Computed values

Ruthenium replacing silicon at the Shockley partial of 30° character in cubic Si (#227) (Burgers vector 1/6⟨112⟩, line along ⟨110⟩, glide plane (111), core structure: glide set, with its core atoms paired along the line, one defect per 15.4 Å of line) was studied in r²SCAN, where its shortest interatomic distance to Ru at the core in charge state 0 equals 2.28 Å, its Löwdin atomic charge of Ru at the dislocation core (defect charge state 0) equals 0.09 e, its distance from the dislocation core center to the most stable site, q = 0 equals 0.8 Å and its percentage excess in Voronoi volume, in the pristine core, at its preferred site in charge state 0 equals 1.9 %.